Calculated properties

When the reaction SiFI3* → SiI3* + F* on Ni/Si-terminated NiSi(111) is calculated with r²SCAN+rVV10//rev-vdW-DF2 (remark: not checked against measurements), the surface reaction energy ΔE, each adsorbate in its own cell is -1.72 eV.

We ran LAK on r²SCAN geometries on a Zn atom (bonded to 3 O; to 4 O without the defect; 2.28 Å from the defect) at an O vacancy (charge +2; the missing O was bonded to 2 Ga and 1 Zn; nearest metals Ga at 2.2 Å, Zn at 2.3 Å, Ga at 2.6 Å, Zn at 3.0 Å and Ga at 3.3 Å) in low-density a-InGaZnO₄ model with ρ = 5.24 g·cm⁻³ (remark: such values missed their lab check; a learned potential made the glass; the structure isn't a minimum in HSE06; includes a lasting rearrangement of the glass) and found that its ⁶⁷Zn quadrupolar coupling constant C_Q is 45.3 MHz.

When O₂/β-Si₃N₄(0001) with 6.0 NH₂ and 6.0 NH per nm² (coverage 0.67 per nm², intact) is calculated with HSE06-D3//r²SCAN+rVV10 (remark: not checked against measurements), the adsorbate binding energy Eb (more negative = stronger binding) is -0.10 eV.

When loss of one I atom from adsorbed SiI₃N(CH₃)₂ to the surface, forming SiI₂N(CH₃)₂* and I*, on Si-terminated TaSi₂(101̄2) is calculated with RPBE//rev-vdW-DF2 (remark: not checked against measurements; the surface itself rearranges), the surface reaction energy ΔE, each adsorbate in its own cell is -1.39 eV.

We ran DFT (r2SCAN) on Hf₀.₅Zr₀.₅O₂ (polar orthorhombic Pca2₁) doped with Mg on 3.12% of the cation sublattice and charge-balanced by vacancies on 1.56% of O sites (clamped to the polar phase's (001) plane at -3% biaxial strain, in its own lowest orientation, one quasi-random Zr16Hf15MgO63 cell) (remark: not checked against measurements) and found that its energy referenced to the polar Pca21 film is -59.4 meV per formula unit.

When an isolated slab with 4 metal-atom layers built from bulk ferroelectric Pca21 HfO₂ in the (111) orientation (polar axis c, bare) is calculated with PBEsol on r²SCAN+rVV10 geometries (remark: not checked against measurements; includes the effect of the field from its faces' net charge), the surface excess energy per unit area relative to the parent crystal, averaged over both sides is 1.386 J/m^2 and the energy difference E − Em (m: bulk monoclinic P21/c phase) is 545.6 meV per cation.

We ran r²SCAN+rVV10//rev-vdW-DF2 on the reaction CH3C(C)NC(CH3)NC(CH2)CH2* → CH3C(N)NC(CH2)CH2* + CH3CC* on Cu(111) (remark: not checked against measurements) and found that its surface reaction energy ΔE, each adsorbate in its own cell is 0.17 eV.

When an O atom (of a hydroxyl; neighbours Zn at 1.99 Å (which has 5 O), Zn at 2.01 Å (4 O); H at 0.969 Å; 0.97 Å from the defect) at interstitial H (charge -1; as a hydroxyl; nearest metals Zn at 2.4 Å, Zn at 2.5 Å, Zn at 2.8 Å, In at 2.9 Å and Ga at 2.9 Å) in amorphous InGaZnO_x (In/Ga/Zn molar ratio 1/3/2) is calculated with LAK on r²SCAN geometries (remark: such values missed their lab check; a learned potential made the glass; metals trap two of the electrons, and in HSE06 such forms are almost never as stable as charge +1), the ¹⁷O quadrupolar coupling constant C_Q is -6.83 MHz and the asymmetry ηQ of the quadrupole coupling tensor is 0.26.

When dissociative electron attachment to gas-phase SnH(SiH₃) yielding Sn(SiH₃)⁻ + H is calculated with PBE0-D3(BJ)//ωB97X-D3(BJ) (remark: not checked against measurements), the thermodynamic threshold energy at 0 K is 0.87 eV.

We ran harmonic transition-state theory on r²SCAN+rVV10//rev-vdW-DF2 on the reaction BC* → B* + C* on Al-terminated θ-CuAl2(001) (remark: the same calculation in rev-vdW-DF2 missed its lab check on barriers; the saddle has no imaginary mode on a rigid slab; the barrier may be too low, as DFT didn't follow the whole path) and found that its log₁₀ of the forward rate constant kf (s⁻¹) at 200 °C is -6.6, its log₁₀ of the forward rate constant kf (s⁻¹) at 300 °C is -3.2, its log₁₀ of the forward rate constant kf (s⁻¹) at 400 °C is -0.8 and its log10 of the reverse reaction rate per site in s⁻¹ at unit coverages and 300 °C is 3.9.

When the elementary step SiClN(CH₃)₂* → N(CH₃)₂* + SiCl* on Ni-terminated δ-phase Ni₂Si(100) (b < a < c setting) is calculated with optB88-vdW//rev-vdW-DF2 (remark: not checked against measurements), the surface reaction energy ΔE, each adsorbate in its own cell is 0.36 eV.

When aqueous [Ce(H2O)8]³⁺ (square antiprismatic, doublet) is calculated with B3LYP-D4/C-PCM with no outer waters, the largest harmonic vibrational wave number ν̃ is 3837 cm⁻¹.

When AlHCl₂/Ni(111) is calculated with RPBE//rev-vdW-DF2 (remark: the same calculation in rev-vdW-DF2 missed its lab check on binding energies; some starts fell apart, so it may be short-lived), the Gibbs free energy change on adsorption (harmonic) at 200 °C and 10 Pa is 0.58 eV, the Gibbs free energy change on adsorption (harmonic) at 300 °C and 10 Pa is 0.83 eV and the Gibbs free energy change on adsorption (harmonic) at 400 °C and 10 Pa is 1.07 eV.

We ran PBE0-D3(BJ)/SMD//B3LYP-D4 on the aqueous cleavage of the Si-Si bond of SiH-Si under the dimer of a nine-atom cage cut from Si(100) and capped with H (a cluster model of silicon) by HF (3 further explicit waters, etchant at 1 mol/L, direct path with no adduct) (remark: this method missed its lab check) and found that its Gibbs free energy of the reactant complex relative to the separated reactants at 25 °C is 25.6 kJ mol⁻¹, its G(intermediate) − G(separated reactants) at 25 °C (bond broken, new group on the center) is 115.1 kJ mol⁻¹, its Gibbs energy ΔG at 25 °C of transition state 2 (2 hydrogen transfers) referenced to infinitely separated reactants is 114.9 kJ mol⁻¹ and its G(product complex) − G(separated reactants) at 25 °C is -7.4 kJ mol⁻¹.

When Si-doped t-Hf₀.₅Zr₀.₅O₂ (P42/nmc, 6.25% Si on cation sites) (clamped to the polar phase's (001) plane at -3% biaxial strain, in its own lowest orientation, one quasi-random Hf15Zr15Si2O64 cell) is calculated with r²SCAN+rVV10 (remark: the tetragonal cell is distorted, and is tetragonal only on average), the average Bader charge per Si atom is 3.32 e, the average Bader charge per Hf atom is 2.72 e, the average Bader charge per Zr atom is 2.69 e and the average Bader charge per O atom is -1.37 e.

When the removal of one surface atom as SiF(g) on Si₀.₅Ge₀.₅(100)-(2×1) with one H per dimer atom, after substituting F for 3.3 H per nm² (1.23 nm² cell) is calculated with RPBE//r²SCAN+rVV10 (remark: not checked against measurements; an upper bound; one random arrangement of the alloy), the energy cost of removal at the easiest site found, with any ligands abstracted from the surface is 4.54 eV.